{"compound": "the reaction HCOOH* → CHOH* + O* on Ru(10-15) precovered with 1.8 acac per nm²", "system": "1.69 nm² cell, acac: acetylacetonate", "method": "r2SCAN+rVV10//rev-vdW-DF2", "remark": "not checked against measurements", "ΔE_rxn (species adsorbed separately) [eV]": -0.71}
{"compound": "organosilicate glass (SiCOH) with one methyl group to three Si (modelled as Si30C10O55H30)", "system": "reaction Si-O + HBr → Si-Br + H-O of one molecule with one Si-O bond, at one 1.65 Å bond picked for a low transition state, with the attacked Si bonded to 3 O and 1 C, and the leaving O to 2 Si at an angle of 122° to the bond", "method": "PBE0-D3(BJ) on r2SCAN+rVV10 geometries", "remark": "the same calculation in r2SCAN+rVV10 missed its lab check on reaction energies; the glass is a bond-switching model", "reaction energy relative to the gas-phase molecule and the pristine glass (negative = exothermic) [eV]": 0.13}
{"compound": "aminated monoclinic HfO2(001), with 3.8 bridging NH2 and 3.8 bridging OH per nm²", "system": "F atom (bonded to Si; accepting an H bond from N) of intact adsorbed SiF4, coverage 0.95 per nm²", "method": "PBEsol ΔSCF on r2SCAN+rVV10 geometries", "remark": "its lab check passed, but had no case like this; the surface is metastable, as it has a lower form", "F 1s binding energy (referenced to the vacuum level of the adsorbate-free surface, calibrated to one measured line) [eV]": 690.78}
{"compound": "c-In2O3", "system": "Ge–Zn complex (Ge(In)–Zn(In)), charge 0, on the In site with 6 O at 2.18 Å and the In site with 6 O at 2.13 to 2.23 Å, atom: O with 1 Ge at 1.88 Å and 2 In at 2.15 to 2.21 Å, 1.9 Å from the defect", "method": "DFT (r2SCAN)", "net Bader charge on O in the ground state [e]": -1.29, "shift in the QTAIM atomic charge of O from its value in the defect-free crystal [e]": 0.00}
{"compound": "H adsorbed as a single atom on RhAl(110) with Al/Rh termination and 3.0 CH2CHCH2 units per nm² preadsorbed", "system": "periodic surface cell of 1.01 square nanometres", "method": "optB88-vdW//rev-vdW-DF2", "remark": "the same calculation in rev-vdW-DF2 missed its lab check on clean surfaces", "reaction energy of formation from gaseous H2 [eV]": -0.44, "shift in adsorption energy vs. the clean surface (positive if weaker) [eV]": -0.01}
{"compound": "amorphous In-Zn oxide (In:Zn = 1:2)", "system": "O atom (bonded to 1 In and 3 Zn; 3.23 Å from the defect) at interstitial H (charge +1; as a hydroxyl; nearest metals Zn at 2.5 Å, Zn at 2.6 Å, Zn at 2.6 Å, Zn at 2.7 Å and Zn at 2.9 Å)", "method": "HSE06 on r2SCAN geometries", "remark": "such values missed their lab check; a learned potential made the glass", "oxygen-17 quadrupolar coupling C_Q [MHz]": -2.58}
{"compound": "cubic Y2O3", "space_group": "Ia-3", "system": "Al on Y's site next to N on O's site, charge 0, spin 1/2, on the Y site with 6 O at a mean 2.28 Å, about C1 symmetry, nucleus: Y with 5 O at 2.17 to 2.36 Å and 1 N at 2.56 Å, 2.56 Å from the atom with the most spin", "method": "hybrid DFT (HSE06)", "remark": "the isotropic part lacks core polarization", "isotropic HFCC of ⁸⁹Y [MHz]": -12.5, "⁸⁹Y uniaxial hyperfine constant (A∥ − a_iso)/2 [MHz]": -3.72}
{"compound": "SiO2/4H-SiC (polar faces, model 4)", "system": "regular C-C bond with added 2 F (charge +1; spin moment 1 μB; 0.1 Å into the 4H-SiC from the interface at the Si face (0001) of 4H-SiC; nearest its centre are F at 1.3 Å, C at 1.4 Å and C at 1.7 Å) in a stack", "method": "PBEsol on HSE06 geometries", "remark": "atoms' shifts narrowly missed their lab check; one small model of the interface; the passivant doesn't stay bonded at the defect; a bond of the stack has broken; the named bond stays whole, and another breaks", "defect-induced initial-state C 1s core-level shift for one atom 1.4 Å from the defect center [eV]": 1.49, "defect-induced initial-state C 1s core-level shift for one atom 1.7 Å from the defect center [eV]": 1.09, "defect-induced initial-state C 1s core-level shift for one atom 2.1 Å from the defect center [eV]": 1.12, "defect-induced initial-state C 1s core-level shift for one atom 2.6 Å from the defect center [eV]": 0.81, "defect-induced chemical shift of the silicon 2p binding energy (initial state, one atom, lower-valued of 2 environments at 2.8 Å from the defect centre) [eV]": 0.69, "initial-state Si 2p BE shift due to the defect for the atom with the higher of 2 distinct values 2.8 Å from its center [eV]": 0.84}